When an ordered monolayer of the phosphonic acid C18H39O3P (R-PO(OH)2 → RPO3* + H2, R = octadecyl) on bare Co(0001) surface (coverage 4.76 molecules nm⁻², 1 per surface cell) is calculated with optB88-vdW on rev-vdW-DF2 geometries (remark: this kind of calculation missed its lab check; such changes were mostly too negative; noisy by about 0.05 eV), the work function change upon coating is -1.76 eV.
We ran r2SCAN on a Si_{Hf}-Va_{O} pair in ordered Hf₀.₅Zr₀.₅O₂ (Pc, no. 7) (polar orthorhombic phase, Hf and Zr in alternate (001) planes, charge -1, at a 3-fold site of O, C1 symmetry, atom: the defect's Si, with 2 O as neighbours) and found that its Einstein frequency along the stiffest axis (all other atoms fixed) is 448 cm⁻¹, its second-highest vibrational wavenumber from the single-atom partial Hessian (all other atoms frozen) is 425 cm⁻¹ and its Einstein wavenumber along the softest principal axis (all other atoms fixed) is 201 cm⁻¹.
We ran r2SCAN+rVV10 on the reaction N-H* + AlH3(NMe3) → N-AlH2(NMe3)* + H2 (first ligand exchange) on β-Si₃N₄(0001) slab with 6.0 NH₂ and 6.0 NH surface sites per nm² (1.50 nm² surface cell) and found that its newly formed Al–N bond distance in the final state is 1.81 Å.
When a Mg_{Zn}-Sn_{Zn} pair in wurtzite ZnO (P6₃mc, no. 186) (charge +1, spin 1/2, about Cs symmetry, nucleus: O with 1 Mg at 1.96 Å and 3 Zn at 1.97 to 2.02 Å, 3.18 Å from the atom with the most spin) is calculated with r2SCAN on HSE06 geometries (remark: probably depends on the cell's size; in a test radical the isotropic part was over 25% off the all-electron value), the isotropic hyperfine interaction with the oxygen-17 nucleus is -21.7 MHz and the ¹⁷O dipolar hyperfine coupling T (A∥ = a_iso + 2T) is -1.10 MHz.
When the etch step (*O)SiF3 + HF(g) + NH3(g) → *OH + NH3(g) + SiF4(g) (HF breaking the last Si-O back bond, with NH3 as the proton's relay) on hydroxylated (101) face of α-cristobalite (SiO₂) bearing 4.9 Q³ silanols per nm² (1.63 nm² supercell) is calculated with r2SCAN+rVV10, the theoretical electronic band gap of the thin slab prior to the step, with surface states included is 6.68 eV and the theoretical thin-slab band gap including surface states after the reaction step and removal of any gaseous product is 6.57 eV.
We ran DD-PBE0 on HSE06 geometries on an Al_{Hf}-Y_{Hf} pair in monoclinic HfO₂ (P2₁/c, no. 14) (charge -1, spin 1/2, about C1 symmetry, nucleus: Hf with 7 O at 2.03 to 2.28 Å, 3.71 Å from the atom with the most spin) (remark: this charge is never the stable one) and found that its Voronoi spin population of the atom is 0.000 electrons.
We ran HSE06 on La_{Zr} in monoclinic ZrO₂ (P2₁/c, no. 14) (net spin moment: 1 μB for charge 0, 0 μB for charge -1) (remark: the same atoms are lower as another defect; the host also self-traps holes; from an extrapolated curve; such barriers missed their lab check, and real ones can be far lower) and found that its classical hole capture barrier at charge -1 from the configuration coordinate diagram is 0.03 eV and its hole capture barrier from Marcus theory (initial charge state -1) is 0.06 eV.
When a Zn atom (bonded to 4 O; 3.49 Å from the defect) at interstitial H (charge -1; as H on metal; nearest metals In at 1.8 Å, In at 2.7 Å, Zn at 2.8 Å, Zn at 2.9 Å and Zn at 3.5 Å) in amorphous In-Ga-Zn oxide (In:Ga:Zn = 2:1:1) is calculated with LAK on r2SCAN geometries (remark: such values missed their lab check; a learned potential made the glass; usually not the lowest form at this charge), the ⁶⁷Zn quadrupole coupling constant (C_Q) is 21.8 MHz.
We ran PBEsol on HSE06 geometries on a Mg_{Si}-Mg_{Si} pair in 4H-SiC (4H polytype, charge -1, spin 3/2, on the hexagonal site of Si and the quasi-cubic site of Si, about C1 symmetry, nucleus: Mg with 4 C at 2.05 to 2.15 Å, part of the defect, 2.09 Å from the atom with the most spin) and found that its ²⁵Mg NQCC is -9.41 MHz and its Voronoi spin population of the atom is 0.066 electrons.
We ran LC-ωPBE-D3(BJ)/SMD//B3LYP-D4 on Si-O bond breaking by OH⁻ in the water-solvated Si(CH₃)(OH)₂-OSiH₃ cluster model of a low-permittivity organosilicate (no added explicit water, 1 mol L⁻¹ etchant, associative reaction path) (remark: this method missed its lab check; with so few waters the barrier may be far off) and found that its overall free-energy barrier ΔG‡ (25 °C, largest climb from the reactants or any earlier minimum) is 61.2 kJ mol⁻¹ and its lg(k/s⁻¹) per bond from Eyring theory at 25 °C and c(etchant) = 1 mol/L is 2.1.
When the etch step (*Ge)2SiCl2 + H(g) → (*Ge)SiHCl2 + *Ge• (H• breaking the Si-Ge back bond, from the Si side; once the site has reacted with 1 Cl2) on Si₀.₅Ge₀.₅(100)(2×1) with two Cl per dimer (one on each atom) (cleaving the 2.43 Å bond of one Si at the site, initially bound to Cl (2.03, 2.09 Å) and Ge (2.37, 2.43 Å), 1.22 nm² slab cell) is calculated with r2SCAN+rVV10 (remark: includes the strain of a crowded layer; one random arrangement of the alloy; the saddle may be that of another motion; so low a frequency is only rough), the lower bound on the imaginary frequency of the transition state is 123 cm⁻¹.
When extra O atom at an interstitial site near the amorphous Al₂O₃/amorphous InGa₃Zn₂O₈ interface (0.2 Å inside a-InGa₃Zn₂O₈ from interface 1, coordinated by 1 O (q = +2) or by 2 Ga and 2 Zn (q = -2)) is calculated with HSE06 (remark: one site in one model; the defect moves or rebonds away from this site), the net spin polarization N↑ − N↓ in charge state 0 is 0.00 μB, the O–Al bond length, the shortest bond of the O atom, in charge state 0 is 1.753 Å and the IAO partial charge on O (charge state 0) is -0.96 e.
We ran r2SCAN+rVV10 on initially bare hexagonal La2O3(0001), after adsorbing 3.3 HF per nm² (1.20 nm² cell) (remark: a rebuilt layer, which a real surface needn't reach; from a provisional projection) and found that its initial mean ICOHP of intact La–O backbonds, surface La later bonded to 1 added F is -3.40 eV and its ICOHP_avg,after of retained La–O back bonds for surface La coordinated by 1 added F is -3.64 eV.
We ran CCSD(T)//ωB97X-D3(BJ) on gaseous AsMe2(NHtBu) (name: (tert-butylamino)dimethylarsine) (remark: not checked against measurements) and found that its first vertical ionization energy is 8.43 eV and its adiabatic ionisation potential (AIP) is 7.49 eV.
When the reaction La* + 3 F* + 2 CH3CN(g) → La vacancy + LaF3(CH3CN)2(g) at a top La atom (originally bonded to 9 F) on LaF₃(0001) (surface unit cell of 1.33 nm²) is calculated with r2SCAN+rVV10 (remark: not checked against measurements), the ΔE_rxn per atom removed (overall reaction) is 4.69 eV.
When the etch step *ZnF + HF(g) → *ZnF-F + H (on 1 S) (HF splitting its H-F bond; once the site has reacted with 1 HF) on bare zinc-blende ZnS(110) (surface unit cell of 1.22 nm²) is calculated with rev-vdW-DF2//r2SCAN+rVV10 (remark: not checked against measurements), the E_ads of the reactant prior to reaction (more negative = stronger binding) is -1.13 eV and the E(product) − E(separated reactants) is -0.21 eV.